the reaction Rh(acac)(cod)* → Rh(cyclo[CCH2CH2CHCHCH2CH2CH])(acac)* + H* on Rh(100), acac: acetylacetonate, cod: 1,5-cyclooctadiene
functional: harmonic transition-state theory on r2SCAN+rVV10//rev-vdW-DF2
remark: the same calculation in rev-vdW-DF2 missed its lab check on barriers
base-10 logarithm of the forward reaction rate constant in s⁻¹ at 200 °C: 13.0
base-10 logarithm of the forward reaction rate constant in s⁻¹ at 300 °C: 12.9
base-10 logarithm of the forward reaction rate constant in s⁻¹ at 400 °C: 12.9
log10 of the site-normalized backward rate constant in s⁻¹ at unit coverages, 300 °C: 4.9
log10 of the reaction probability per gas-surface collision at 300 °C: 0.0

rutile MgF2, Ru_i
functional: HSE06
remark: a lower state may be missing; a further charge may be stable; this method missed its lab check
q_min (lowest stable charge state): -2 e

amorphous In-Ga-Zn oxide (In:Ga:Zn = 2:1:1), Ga atom (with a share of the trapped electrons; neighbours O at 1.85, 1.85 and 1.99 Å; nearest metal Ga at 2.41 Å; 1.76 Å from the defect) at an O vacancy with one H 2.2 Å away (charge -1; as H on metal; the missing O was bonded to 1 In and 2 Ga; the metals nearest to the vacant site are Ga at 1.0 Å, Ga at 1.8 Å, In at 2.7 Å, In at 3.0 Å and Zn at 3.4 Å)
functional: LAK on r2SCAN geometries
remark: such values missed their lab check; a learned potential made the glass; metals trap two of the electrons, and in HSE06 such forms are almost never as stable as charge +1
⁷¹Ga quadrupole coupling constant (C_Q): 26.5 MHz
electric field gradient asymmetry parameter: 0.34

the reaction IrH(PF3)4* → Ir(PF3)4* + H* on Ir(111) precovered with 5.6 NH per nm², 1.61 nm² cell
functional: harmonic transition-state theory on r2SCAN+rVV10//rev-vdW-DF2
remark: the same calculation in rev-vdW-DF2 missed its lab check on clean surfaces' barriers; the layer has a lower arrangement that the search missed; the search may have missed a lower arrangement of the layer; may be too fast, as any rise to the separated fragments isn't counted
base-10 logarithm of the forward reaction rate constant in s⁻¹ at 200 °C: 7.5
base-10 logarithm of the forward reaction rate constant in s⁻¹ at 300 °C: 8.5
base-10 logarithm of the forward reaction rate constant in s⁻¹ at 400 °C: 9.2
log10 of the reactive sticking coefficient at 300 °C, neglecting site blocking by the layer: -0.9

CoSi (space group P213), interstitial S, most stable site, S taken from S2 gas
functional: RPBE on rescaled r2SCAN geometries
remark: not checked against measurements; the small cell strains the interstitial, raising its energy
dissolution energy neglecting zero-point vibrations: 5.90 eV
solution energy including r2SCAN zero-point energy: 5.96 eV

wurtzite AlN, Be_Al-Sc_Al associate, charge +1, spin 1, about C1 symmetry, nucleus: Al with 4 N at 1.85 to 1.94 Å, 3.81 Å from the atom with the most spin
functional: DD-PBE0 on HSE06 geometries
remark: the isotropic part lacks core polarization
²⁷Al isotropic hyperfine coupling constant: -13.1 MHz
²⁷Al dipolar hyperfine coupling b (A∥ = a_iso + 2b): 0.85 MHz

zinc-blende GaAs, N_As-V_As associate, overall spin moment 0 μB when the defect charge is +3, 1 μB when it is +2
functional: HSE06
remark: one charge is never the lowest (negative U)
ΔQ (+3/+2): 5.05 amu^½ Å
max. atomic displacement, +3/+2: 0.35 angstrom

rearranged form of bare monoclinic HfO2(001), then modified (O replaced by 2 F: 8.5 per nm²), recoil ejection of HfF5 from the surface, kick along the outward normal to the group HfF5 as a whole with ligands that it shared with its neighbours, which has 1 Hf-O, 1 Hf-F and 5 F-Hf bonds to the surface and whose Hf lies 1.57 Å below the highest atom, 1.06 nm² cell at 0 K, one trajectory after a recoil of 9.425 eV, the departing fragment being the kicked atoms with any ligands that hung on them, less any that have broken away
functional: r2SCAN molecular dynamics
remark: may be off, as the trajectory didn't conserve energy well
M_frag (atomic spheres) at 328.64 fs: 0.00 μ_B
M_frag (atomic spheres) at 367.64 fs: 0.00 μ_B